Formula & Symmetry & Case & Functional & Quadrupole splitting (Ir) [mm/s] & Field gradient Vzz (Ir) [×10²¹ V/m²] & Field gradient's asymmetry (Ir) \\
\hline
Ir3La4 & I-43d & 193Ir nuclear gamma resonance (NGR) spectrum & r²SCAN & -3.64 & -23.6 & 0.00 \\